Within transition-state theory on r2SCAN+rVV10 (no better than guessing on published processes), the initial uptake of MoOF4 with no inhibitor on bare Mo(110) versus β-Si$_3$N$_4$(0001) with 6.0 OH and 6.0 NH per nm² (precursor supplied at 10 Pa) (remark: this method missed its lab check on sticking probabilities; first steps on ideal surfaces, not a film's selectivity; the slab has a lower form; this approach missed its lab check on selectivity; uptake on Mo(110) may be too high; uptake on hydroxylated Si3N4 is rough) is found to have a log₁₀(r(Mo(110))/r(hydroxylated Si$_3$N$_4$)), T = 250 °C of 4.8, a log₁₀(r(Mo(110))/r(hydroxylated Si$_3$N$_4$)), T = 400 °C of 4.5 and a log₁₀(r(Mo(110))/r(hydroxylated Si$_3$N$_4$)), T = 550 °C of 4.3.